Computed values

Formula, Symmetry, System, Method, Remark, Result
hcp Re, #194, uniaxial [1-100] strain of +1.6%, DFT (PBEsol), -, "density of states within about 0.2 eV of the Fermi level 0.819 states/eV per atom; energy relative to the unstrained cell 5.575 meV/atom; uniaxial stress, positive in tension 7.495 GPa"
α′-InAg3, #221, +0.5% biaxial strain parallel to (110), DFT (PBEsol), without LO-TO splitting, highest zone-center phonon 156 cm⁻¹